DFT results

Stillinger-Weber (force field) run on Cd₅SSeTe₃ (R3m, no. 160), uniaxial strain ∥ [0001]: -0.8% finished: strain energy = 0.445 meV atom⁻¹, stress along the uniaxial loading direction (positive for tension) = -0.578 GPa
PBEsol run on MgHgBeS3 (Imm2) finished: V/N = 20.2 Å³/atom
PBEsol run on Y₄ZrAl₅ (P4/mmm, no. 123) finished: V/N = 21.9 Å³/atom
r2SCAN run on InGa2AlP4 (P3m1), on the lattice of InGa2AlAs4 (remark: without LO-TO splitting) finished: ω_max(Γ) = 394 cm-1
MACE-MPA-0+D3(BJ) (machine-learned potential) run on C₂N₂ (dicyanogen) (Pbca, no. 61), under 4 GPa (remark: doubtful: it relaxed to a cell whose proportions differ from the given one's by over 8%) finished: wavenumber of the lowest-lying optical phonon at the Brillouin zone centre (negative if imaginary) = 87.43 cm-1
MS1 run on Nb₆MoSn (Pm3̄, no. 200) finished: calculated bandgap energy = 0.00 eV
MACE-MPA-0 (machine-learned potential) run on Ti₂CO (R3m, no. 160) (remark: without LO-TO splitting) finished: ω_max(Γ) = 534 cm-1
r2SCAN run on TiPt₄Al₃ (P4/mmm, no. 123) finished: calculated bandgap energy = 0.00 eV
HSE06 run on ZrNbMo (Imma) (remark: doubtful: it includes the strain energy of another functional's geometry) finished: ΔH_f = -0.07 eV atom⁻¹
PBEsol run on NiAu (P4/nmm, no. 129) finished: V/N = 13.7 Å³/atom
r2SCAN+SOC run on ZrTiTa₂Mo₆ (Amm2, no. 38), (001)-plane biaxial strain: -1% finished: DOS within ~0.2 eV of E_F = 0.817 states/eV per atom
PET-OMat-S (machine-learned potential) run on ScPdCuNi₃ (R3m, no. 160) finished: V/N = 13.1 Å³/atom
HSE06+D3(BJ) run on Zr₂SnSSe₅ (P3m1, no. 156) finished: calculated lowest direct bandgap = 1.587 eV, directionally averaged hole effective mass (harmonic mean) = 0.291 m_0
r2SCAN run on Bi₃SbO₈ (P1̄, no. 2) finished: static relative permittivity = 22.8
PET-OMAD-S (machine-learned potential) run on Sr4GeSe5 (I4), on the lattice of Ca4GeSe5 (remark: without LO-TO splitting) finished: ω_max(Γ) = 211 cm-1
vdW-DF2 run on TiWAl (Cmcm, no. 63) finished: DOS within ~0.2 eV of E_F = 0.739 states/eV per atom